Simulation summary

Compound; Space group; System; Theory; Remark; Result
(1 0 0)-oriented AcHO2 surface; No. 11; d_slab = 4.3 Å; r2SCAN+D3(BJ)-ATM; -; conduction band minimum below the vacuum level 1.2 eV
CuF3 (copper fluoride); No. 12; -; HISS; -; highest spin magnetic moment among all atomic sites 1.334 Bohr magnetons
Cu2SiS3; No. 44; -; r2SCAN meta-GGA; -; average volume per atom 17 Å^3/atom
BaCaBiBr (barium calcium bismuth bromide); No. 166; neutral Bi vacancy (V_Bi), 32-atom supercell, elemental reference states; r2SCAN+D4; -; E_f 4.1 eV
ordered Mg0.25Zn0.75La; No. 47; Sr dopant on a La site (Sr_La) (next to 6 La, 2 Mg and 6 Zn), site fraction 1/16; r2SCAN meta-GGA; -; DOS near EF (about ±0.4 eV) 0.928 states/eV per atom
ZnAl2SeTe3; No. 1; neutral Zn vacancy (V_Zn), 35 atoms per supercell; N12; doubtful; "net μ_spin per cell 0.279 Bohr magnetons; highest spin magnetic moment among all atomic sites 0.141 Bohr magnetons"
HfPt2S3Se3; No. 8; nanosheet, thickness of 2 layers; vdW-DF-C09; doubtful; E_vac − E_VBM 5.6 eV
Pd-In compound Pd2In3; No. 164; Ga dopant on an In site (Ga_In) (11-fold site), site fraction 1/27; HSE06 hybrid DFT; -; DOS near EF (about ±0.4 eV) 0.225 states/eV per atom
Ba2HgSbBi; Cmc21; (100) surface, 7.4 Å film; HISS; -; calculated bandgap 1.3 eV
BaRuIrAs2 (barium ruthenium iridium arsenide); No. 119; (1 0 0) face, d_slab = 4.1 Å; HSE06 hybrid DFT; -; work function 4.3 eV
Ta-Mn-Ga compound TaMn4Ga; No. 216; neutral Ga vacancy (V_Ga), 24 atoms per supercell; MS-PBEl; -; "DOS near EF (about ±0.4 eV) 0.933 states/eV per atom; spin polarisation of the electronic states near the Fermi level 38.11 %; net μ_spin per cell 12.84 Bohr magnetons; highest spin magnetic moment among all atomic sites 1.424 Bohr magnetons"
Y-Mn-Sn compound Y6MnSn2; No. 189; (10-10) face, d_slab = 7.0 Å; r2SCAN meta-GGA; -; "average nearest-neighbor distance ⟨dNN⟩ 3.044 Å; distance between the top and bottom atomic planes of the slab 5.400 Å; min. internuclear distance 2.983 Å"